| Crystal | Space group | Case | Method | Remark | Result |
|---|---|---|---|---|---|
| ordered Ta0.75Nb0.25Ru | P4/mmm | Ni replacing Ru (site 1 of 4), 12.5% Ni | r²SCAN+rVV10 | - | density of states N(E) averaged over approximately E_F ± 0.4 eV 0.795 states/eV per atom |
| WNb2Se2S4 | Cm | - | r²SCAN+D3(BJ) | - | density of states N(E) averaged over approximately E_F ± 0.4 eV 0.318 states/eV per atom |
| 4Hb-tantalum diselenide | - | - | optB88-vdW | - | density of states N(E) averaged over approximately E_F ± 0.4 eV 0.571 states/eV per atom |
| Fe3MnSi4 | R3 | Ga replacing Si (next to 6 Fe, 1 Mn and 6 Si), 1 in 16 | DFT-PBEsol | - | density of states N(E) averaged over approximately E_F ± 0.4 eV 0.875 states/eV per atom; DOS spin polarization near E_F -10.32 %; total spin magnetic moment of the cell 4.754 Bohr magnetons; maximum site-projected spin moment 0.658 Bohr magnetons |
| Pb2MnZr6 | P-62m | - | DFT-HSE06 | - | density of states N(E) averaged over approximately E_F ± 0.4 eV 0.735 states/eV per atom; largest normal-mode wavenumber at the simulation cell's Brillouin-zone center 202.8 1/cm |
| HfZr6N7 | C2/m | neutral N vacancy (site 3 of 4), 28-atom cell | DFT-PBEsol | - | density of states N(E) averaged over approximately E_F ± 0.4 eV 0.324 states/eV per atom |
| AuLaSi | P6_3mc | neutral La vacancy, 24-atom cell | optB88-vdW | - | density of states N(E) averaged over approximately E_F ± 0.4 eV 0.641 states/eV per atom |
| TiZrN | C2/m | neutral N interstitial, 36-atom cell | DFT-PBEsol | - | density of states N(E) averaged over approximately E_F ± 0.4 eV 0.598 states/eV per atom |
| Ga2Nb2Ti | P4/mbm | Ta replacing Ti, 1 in 6 | HSEsol | - | density of states N(E) averaged over approximately E_F ± 0.4 eV 0.504 states/eV per atom |
| NiCoMo2 | I4/mmm | neutral Co vacancy, 32-atom cell | DFT-r2SCAN | - | density of states N(E) averaged over approximately E_F ± 0.4 eV 0.734 states/eV per atom; DOS spin polarization near E_F 16.97 %; total spin magnetic moment of the cell 6.534 Bohr magnetons; maximum site-projected spin moment 1.345 Bohr magnetons |
| 6R-TaS2 | R3m | Sb substituting for S (site 1 of 4), 1 in 16 | rVV10 | doubtful: the cells may differ in a second way, such as a distortion that only some of them made, so their differences needn't come from the stated change | density of states N(E) averaged over approximately E_F ± 0.4 eV 0.553 states/eV per atom |
| GaZnNi2Sc4 | R-3m | Li replacing Ni, 1 in 8 | DFT-r2SCAN | - | density of states N(E) averaged over approximately E_F ± 0.4 eV 0.624 states/eV per atom |
| InCu2 | Cmcm | neutral Cu vacancy, 36-atom cell | DFT-HSE06 | - | density of states N(E) averaged over approximately E_F ± 0.4 eV 0.226 states/eV per atom |
| NiCoRh8 | P2/m | - | OFR2 | - | density of states N(E) averaged over approximately E_F ± 0.4 eV 1.331 states/eV per atom; DOS spin polarization near E_F -7.18 %; maximum site-projected spin moment 1.831 Bohr magnetons |
| cubic strontium ferrate(IV) | - | - | r²SCAN+rVV10 | doubtful | density of states N(E) averaged over approximately E_F ± 0.4 eV 0.154 states/eV per atom; DOS spin polarization near E_F 1.75 % |
| Ni6IrCa3B2 | C2/m | - | BEEF-vdW | - | density of states N(E) averaged over approximately E_F ± 0.4 eV 0.526 states/eV per atom |